Simulation summary

Q: What does BEEF-vdW give for monoclinic Mn1 Pd2 [C2/m] (remark: not the ground state)?
A: The density of states within about 0.2 eV of the Fermi level is 0.419 states/eV per atom, the spin polarisation near the Fermi level is -17.81 % and the largest spin moment on one atom is 3.996 μB.
As measured, Mn1 Pd2 (orthorhombic, Pnma) has an ordered moment of 4 μB (powder, for Mn, sample with 32 at% Mn, neutron diffraction).

Q: What does rMGGAC give for orthorhombic B4 Nb1 Ta2 Zr1 [Pmm2]?
A: The density of states within about 0.2 eV of the Fermi level is 0.219 states/eV per atom.

Task: estimate the HSE06 result for cubic Ir1 Ti1 Y1 Zn1 [F4̄3m].
Answer: density of states within about 0.2 eV of the Fermi level 0.372 states/eV per atom and mean Fermi velocity 3.555 10⁵ m/s

Task: estimate the PBEsol result for tetragonal Al1 Sr4 Zn1 [P4/mmm] (on the lattice of Ca4ZnAl) (remark: doubtful).
Answer: density of states within about 0.2 eV of the Fermi level 0.546 states/eV per atom

Task: estimate the r2SCAN result for rhombohedral Hf2 Ru1 Ti2 [R3̄m].
Answer: density of states within about 0.2 eV of the Fermi level 0.603 states/eV per atom

Task: estimate the mBEEF result for Ir2MnGa [P4/mmm].
Answer: density of states within about 0.2 eV of the Fermi level 0.546 states/eV per atom, mean Fermi velocity 3.550 10⁵ m/s, spin polarisation near the Fermi level 81.51 % and largest spin moment on one atom 3.819 μB

Task: estimate the r2SCAN result for orthorhombic titanium disilicide (TiSi₂) [Cmcm] (on the lattice of ZrSi2).
Answer: density of states within about 0.2 eV of the Fermi level 0.317 states/eV per atom, Drude plasma energy (mean over directions) 2.914 eV and resistivity times mean free path, ρλ (mean over directions) 25.67 10⁻¹⁶ Ω m²
Measurements on unstrained TiSi2 (Fddd) find a plasma energy of 4.2 eV (optical).

Q: What does rVV10 give for ZrReS2Te2 [P3m1]?
A: The density of states within about 0.2 eV of the Fermi level is 0.670 states/eV per atom, the shear modulus (Hill average) is 11.62 GPa, the Young's modulus (Hill average) is 31.96 GPa, the elastic constant C11 is 88.06 GPa, the elastic constant C12 is 67.95 GPa and the elastic constant C13 is 16.64 GPa.

Q: What does HSE06 give for tetragonal P1 S4 Sc4 [I4/m]?
A: The density of states within about 0.2 eV of the Fermi level is 0.232 states/eV per atom.

Task: estimate the HSE06 result for monoclinic Ga3 Rh1 Y2 [Cm].
Answer: density of states within about 0.2 eV of the Fermi level 0.473 states/eV per atom

Task: estimate the LDA result for hexagonal Ga2 Sc1 [P6/mmm].
Answer: density of states within about 0.2 eV of the Fermi level 0.396 states/eV per atom and mean Fermi velocity 5.578 10⁵ m/s

Task: estimate the HSE06 result for monoclinic Ca2 Hf1 N4 Ta1 [P2/m].
Answer: density of states within about 0.2 eV of the Fermi level 0.163 states/eV per atom

Q: What does AM05 give for hexagonal Mn1 Mo1 N2 [P6₃/mmc] (remark: not the ground state)?
A: The density of states within about 0.2 eV of the Fermi level is 0.705 states/eV per atom, the spin polarisation near the Fermi level is -6.55 % and the largest spin moment on one atom is 2.723 μB.

Task: estimate the r²SCAN+rVV10 result for HfW2SiC4 [P3m1].
Answer: density of states within about 0.2 eV of the Fermi level 0.197 states/eV per atom

Task: estimate the PBEsol result for cubic Co1 Ru1 V6 [Pm3̄].
Answer: density of states within about 0.2 eV of the Fermi level 0.868 states/eV per atom, shear modulus (Hill average) 106.2 GPa, Young's modulus (Hill average) 276.9 GPa, elastic constant C11 423.8 GPa, elastic constant C12 141.0 GPa and elastic constant C44 87.59 GPa

Task: estimate the HSE06 result for Pd2InTi [P4/mmm].
Answer: density of states within about 0.2 eV of the Fermi level 0.310 states/eV per atom and mean Fermi velocity 5.451 10⁵ m/s

Task: estimate the HSE03 result for orthorhombic Al2 Ga1 P3 [Immm].
Answer: density of states within about 0.2 eV of the Fermi level 0.365 states/eV per atom

Q: What does PBEsol give for tetragonal Ag1 Cl4 Cu2 [I4̄]?
A: The density of states within about 0.2 eV of the Fermi level is 1.035 states/eV per atom, the shear modulus (Hill average) is 6.86 GPa, the Young's modulus (Hill average) is 18.20 GPa, the elastic constant C11 is 21.97 GPa, the elastic constant C12 is 15.25 GPa and the elastic constant C13 is 15.26 GPa.

Task: estimate the PBEsol result for MgGa2 [R32].
Answer: density of states within about 0.2 eV of the Fermi level 0.340 states/eV per atom, Drude plasma energy (mean over directions) 9.251 eV, Drude plasma energy (along c) 9.530 eV, resistivity times mean free path, ρλ (mean over directions) 7.399 10⁻¹⁶ Ω m² and resistivity times mean free path, ρλ (along c) 6.877 10⁻¹⁶ Ω m²

Q: What does PBEsol give for rhombohedral Cl1 La2 N1 [R3̄m] (on the lattice of La2CCl)?
A: The density of states within about 0.2 eV of the Fermi level is 0.314 states/eV per atom, the mean Fermi velocity is 3.657 10⁵ m/s, the Drude plasma energy (mean over directions) is 2.478 eV, the Drude plasma energy (in the basal plane) is 2.989 eV, the resistivity times mean free path, ρλ (mean over directions) is 40.55 10⁻¹⁶ Ω m² and the resistivity times mean free path, ρλ (in the basal plane) is 28.55 10⁻¹⁶ Ω m².

Q: What does SG4 give for rhombohedral zinc silicon arsenide (ZnSiAs₂) [R3m] (+1% biaxial strain in the (11-20) plane)?
A: The density of states within about 0.2 eV of the Fermi level is 0.157 states/eV per atom, the mean Fermi velocity is 4.415 10⁵ m/s, the energy relative to the unstrained cell is 1.547 meV/atom and the mean in-plane stress, positive in tension is 1.095 GPa.

Task: estimate the PBEsol+SOC result for orthorhombic Au1 Pt1 Ru1 V1 [Pmmm] (-3% biaxial strain in the (100) plane).
Answer: density of states within about 0.2 eV of the Fermi level 1.002 states/eV per atom, largest spin moment on one atom 0.950 μB and largest orbital moment on one atom, in size 0.028 μB

Q: What does HISS+SOC give for L12 TaRh3 [Pm-3m] (+1.2% uniaxial strain along [001])?
A: The density of states within about 0.2 eV of the Fermi level is 0.294 states/eV per atom, the mean Fermi velocity is 7.398 10⁵ m/s, the energy relative to the unstrained cell is 2.097 meV/atom and the uniaxial stress, positive in tension is 4.147 GPa.

Task: estimate the r2SCAN result for orthorhombic Co1 Ir1 Ru1 Ta1 [Pmmm].
Answer: density of states within about 0.2 eV of the Fermi level 0.790 states/eV per atom and mean Fermi velocity 4.074 10⁵ m/s